DFT-PBEsol run on ordered Ti0.5Zr0.5GeSi in F222 finished: longitudinal wave velocity of the polycrystalline aggregate = 6.711 km/s, speed of sound (shear waves, polycrystal) = 4.107 km/s, θ_D^el = 537.6 K
PET-OMat-S (machine-learned potential) run on Mo3Pd in Pm-3n finished: longitudinal wave velocity of the polycrystalline aggregate = 5.536 km/s, speed of sound (shear waves, polycrystal) = 2.538 km/s, θ_D^el = 341.1 K
DFT-PBEsol run on Fe2Pd7 in Fmmm finished: longitudinal wave velocity of the polycrystalline aggregate = 5.066 km/s, speed of sound (shear waves, polycrystal) = 2.486 km/s, θ_D^el = 344.6 K
PET-MAD-S 1.6 (machine-learned potential) run on Ti6PtSn in Pm-3 finished: longitudinal wave velocity of the polycrystalline aggregate = 5.067 km/s, speed of sound (shear waves, polycrystal) = 2.606 km/s, θ_D^el = 339.5 K
PET-OMat-S (machine-learned potential) run on Al2B4AsP5 in Cm finished: longitudinal wave velocity of the polycrystalline aggregate = 8.548 km/s, speed of sound (shear waves, polycrystal) = 5.221 km/s, θ_D^el = 697.3 K
PET-OMat-S (machine-learned potential) run on KNaCaSn in F-43m finished: longitudinal wave velocity of the polycrystalline aggregate = 3.628 km/s, speed of sound (shear waves, polycrystal) = 2.188 km/s, θ_D^el = 227.9 K
DFT-PBEsol run on La4Pt2SiGe5 in Fmm2 finished: longitudinal wave velocity of the polycrystalline aggregate = 4.401 km/s, speed of sound (shear waves, polycrystal) = 2.496 km/s, θ_D^el = 293.6 K
SevenNet-l3i5 (machine-learned potential) run on TiV4W in F-43m finished: longitudinal wave velocity of the polycrystalline aggregate = 5.450 km/s, speed of sound (shear waves, polycrystal) = 2.340 km/s, θ_D^el = 321.5 K
PET-OMAD-S (machine-learned potential) run on La2PtPd in Fm-3m finished: longitudinal wave velocity of the polycrystalline aggregate = 3.045 km/s, speed of sound (shear waves, polycrystal) = 0.947 km/s, θ_D^el = 111.8 K
PET-OMat-S (machine-learned potential) run on half-Heusler ZrPtPb finished: longitudinal wave velocity of the polycrystalline aggregate = 4.034 km/s, speed of sound (shear waves, polycrystal) = 2.174 km/s, θ_D^el = 254.5 K
MACE-MPA-0 (machine-learned potential) run on ordered In0.75Al0.25Sb0.25As0.75 in Pm finished: longitudinal wave velocity of the polycrystalline aggregate = 3.965 km/s, speed of sound (shear waves, polycrystal) = 2.053 km/s, θ_D^el = 221.6 K
DFT (LDA) run on NbW3 in P4/mmm finished: longitudinal wave velocity of the polycrystalline aggregate = 5.293 km/s, speed of sound (shear waves, polycrystal) = 2.800 km/s, θ_D^el = 372.2 K
DFT-r2SCAN run on Ba2MgSeO6 in Fm-3m finished: longitudinal wave velocity of the polycrystalline aggregate = 6.204 km/s, speed of sound (shear waves, polycrystal) = 3.606 km/s, θ_D^el = 511.5 K
PET-OMat-S (machine-learned potential) run on SnRuGe in F-43m finished: longitudinal wave velocity of the polycrystalline aggregate = 4.292 km/s, speed of sound (shear waves, polycrystal) = 1.860 km/s, θ_D^el = 231.1 K
DFT-PBEsol run on MgNiZn in Imma finished: longitudinal wave velocity of the polycrystalline aggregate = 5.561 km/s, speed of sound (shear waves, polycrystal) = 3.071 km/s, θ_D^el = 422.4 K
PET-OMat-S (machine-learned potential) run on HfRuCu4 in F-43m finished: longitudinal wave velocity of the polycrystalline aggregate = 4.836 km/s, speed of sound (shear waves, polycrystal) = 2.418 km/s, θ_D^el = 340.0 K
DFT-PBEsol run on RhPtZnGa in Pmmm finished: longitudinal wave velocity of the polycrystalline aggregate = 4.840 km/s, speed of sound (shear waves, polycrystal) = 2.394 km/s, θ_D^el = 334.2 K
DFT-PBEsol run on CdSn3Se4 in Pm-3m finished: longitudinal wave velocity of the polycrystalline aggregate = 3.828 km/s, speed of sound (shear waves, polycrystal) = 2.038 km/s, θ_D^el = 231.0 K
DFT-PBEsol run on HfTaGa in Ima2 finished: longitudinal wave velocity of the polycrystalline aggregate = 4.735 km/s, speed of sound (shear waves, polycrystal) = 2.766 km/s, θ_D^el = 350.8 K
DFT-PBEsol run on CaIrCu in Imma finished: longitudinal wave velocity of the polycrystalline aggregate = 4.467 km/s, speed of sound (shear waves, polycrystal) = 2.291 km/s, θ_D^el = 298.9 K
DFT-r2SCAN run on Ca4H5F3 in P-43m finished: longitudinal wave velocity of the polycrystalline aggregate = 6.967 km/s, speed of sound (shear waves, polycrystal) = 4.072 km/s, θ_D^el = 566.6 K
GFN1-xTB (tight binding) run on Cu3AgBr4 in P-43m finished: longitudinal wave velocity of the polycrystalline aggregate = 3.481 km/s, speed of sound (shear waves, polycrystal) = 1.356 km/s, θ_D^el = 154.3 K
EAM (force field) run on WAgNi4 in F-43m finished: longitudinal wave velocity of the polycrystalline aggregate = 4.817 km/s, speed of sound (shear waves, polycrystal) = 2.475 km/s, θ_D^el = 352.2 K
DFT-HSE06 run on Li3Rh6Si2Ge in Immm finished: longitudinal wave velocity of the polycrystalline aggregate = 6.420 km/s, speed of sound (shear waves, polycrystal) = 3.662 km/s, θ_D^el = 530.2 K
MACE-MPA-0 (machine-learned potential) run on TiAuAl in F-43m finished: longitudinal wave velocity of the polycrystalline aggregate = 4.293 km/s, speed of sound (shear waves, polycrystal) = 1.909 km/s, θ_D^el = 240.5 K
DFT-PBEsol run on Ga5P2As3 in Imm2 finished: longitudinal wave velocity of the polycrystalline aggregate = 5.313 km/s, speed of sound (shear waves, polycrystal) = 3.102 km/s, θ_D^el = 367.8 K
DFT-PBEsol run on ordered ZnAl1.5In0.5O4 in R-3m finished: longitudinal wave velocity of the polycrystalline aggregate = 7.572 km/s, speed of sound (shear waves, polycrystal) = 4.152 km/s, θ_D^el = 634.5 K
DFT-PBEsol run on AuMnS2 in R-3m finished: longitudinal wave velocity of the polycrystalline aggregate = 4.576 km/s, speed of sound (shear waves, polycrystal) = 2.324 km/s, θ_D^el = 304.8 K
DFT-PBEsol run on Ti3CN2 in Immm finished: longitudinal wave velocity of the polycrystalline aggregate = 10.28 km/s, speed of sound (shear waves, polycrystal) = 6.222 km/s, θ_D^el = 967.5 K
DFT-PBEsol run on Rb3K3OTe2 in Fmm2 finished: longitudinal wave velocity of the polycrystalline aggregate = 2.714 km/s, speed of sound (shear waves, polycrystal) = 1.606 km/s, θ_D^el = 162.4 K
PET-OMAD-S (machine-learned potential) run on Fe3GaN in Pm-3m finished: longitudinal wave velocity of the polycrystalline aggregate = 7.126 km/s, speed of sound (shear waves, polycrystal) = 3.973 km/s, θ_D^el = 612.3 K
DFT-PBEsol run on ordered In0.6Ga0.2Al0.2P in Imm2 finished: longitudinal wave velocity of the polycrystalline aggregate = 5.387 km/s, speed of sound (shear waves, polycrystal) = 2.966 km/s, θ_D^el = 344.9 K